Calculations on ZrNiGeSi [Pmn21] with AM05 yield a theoretical band gap of 0.00 eV.